Simulation summary

With r²SCAN, we obtain for Pb₃GeO₈ [P2, No. 3] ((001) plane strained biaxially by -4.5%, remaining dimensions unchanged) an average distance from each atom to its closest neighbor of 1.951 Å, a minimum distance from O to its nearest neighbors of 1.835 Å and a longest O bond length in the first coordination shell of 2.148 Å.